DFT results

According to r²SCAN, a Zn atom (bonded to 4 O; 2.76 Å from the defect) at interstitial H (charge -1; as H on metal; nearest metals In at 1.9 Å, In at 2.2 Å, Ga at 2.6 Å, Ga at 2.6 Å and Zn at 2.8 Å) in amorphous InGaZnO4 (remark: such values missed their lab check; a learned potential made the glass; usually not the lowest form at this charge) has a quadrupole coupling C_Q of ⁶⁷Zn of 23.0 MHz and a field-gradient asymmetry η of 0.38.
At the scalar-relativistic CCSD(T) level, the N–W pair (neutral atoms, isolated) (lowest state found, impact parameter b = 0, vs. E$_{cm}$) (remark: not checked against measurements) shows a distance of closest approach (at 1000 eV) of 0.4589 Å and a distance of closest approach (at 3000 eV) of 0.3095 Å.
At the r²SCAN level, an In atom (bonded to 6 O at 2.07 to 2.28 Å) (the lower in coupling of 2 such) in amorphous In$_2$O$_3$ (a-In$_2$O$_3$) (non-defective cell, melt-quench realization 2) (remark: such values missed their lab check, which had only other elements; a learned potential made the glass) shows a quadrupole coupling C_Q of ¹¹⁵In of -111 MHz and a field-gradient asymmetry η of 0.60.
According to r2SCAN ΔSCF on r2SCAN+rVV10 geometries, an F atom (in F5Mo; bonded to Mo; F-Mo 1.91 Å) of the adsorbed product of the step N-H* + MoF6 → N-MoF5* + HF on β-Si$_3$N$_4$ (0001) with surface densities of 6.0 nm⁻² for NH$_2$ and 6.0 nm⁻² for NH (coverage = 0.67/nm2) (remark: not checked against measurements; the product may have lower forms; less sure, as electrons probably drifted into a level that the hole pulls down) has a core-level F 1s binding-energy shift (relative to F bonded to Mo in gaseous MoF6) of -6.38 eV and a final-state (screening) part of the F 1s shift (relative to F bonded to Mo in gaseous MoF6) of -1.18 eV.
At the r²SCAN level, RhAl (CsCl prototype), Σ3 (112)[1$\bar{1}$0] symmetric tilt GB, C interstitial (one segregated atom for every 0.87 nm² of boundary) (remark: not checked against measurements) shows a segregation energy from an interstitial site in bulk RhAl (negative if bound) (most stable site) of -2.05 eV.
According to r2SCAN ΔSCF on r2SCAN+rVV10 geometries, an N atom (in N2; bonded to N) of reacted N2O (split into N2 (on Cu) and O (on Cu)) on clean Cu(111) (coverage = 1.14/nm2) (remark: other products may be lower) has a core-level N 1s binding energy (from the Fermi level, calibrated to one measured line) of 399.80 eV.
According to rev-vdW-DF2 on r2SCAN+rVV10 geometries, one Ti adatom on freestanding perfect 1H-WSe$_2$ monolayer with the in-plane lattice expanded by 6% biaxially (remark: not checked against measurements; may not be converged; a trap on the path costs more to leave; the highest hop lies on one face, not in the crossing; assumes that the spin changes freely) has a barrier to pass through the sheet from where it lands of 0.48 eV.
According to r2SCAN+rVV10//rev-vdW-DF2, Sc(C5H5)2Cl* + AlH$_2$* → Sc(C5H5)2* + AlH$_2$Cl* on Al$_3$Sc(111) (Al/Sc-terminated) (remark: this method puts whole depositions too far uphill) has a reaction energy (each species adsorbed separately) of 0.29 eV.